{"compound": "reduced-density amorphous InGaZnO4 (ρ = 4.75 g cm⁻³)", "system": "O atom (bonded to 2 In and 2 Ga at 1.88 to 2.41 Å), pristine, quenched model 6", "method": "r2SCAN meta-GGA", "remark": "such values missed their lab check; a learned potential made the glass", "quadrupole coupling C_Q of ¹⁷O [MHz]": -3.04, "field-gradient asymmetry η": 0.86}